Computed values

freestanding HfO$_{2}$ membrane with ($\bar{1}$11) faces and 6 cation layers, derived from the monoclinic P21/c polymorph, 2 La_Hf and 1 V_O in a bare 2×1 cell of 87 Å², dopants in the first subsurface cation layer | r2SCAN+rVV10 (remark: not checked against measurements) | mean effective coordination number of La: 6.65 | mean bond length of La: 2.386 Å | mean Bader charge of La: 2.12 e | shortest distance from La to La: 3.61 Å | shortest distance from La to O vacancy: 1.71 Å | mean change in the bond vectors far from the dopants: 0.02 Å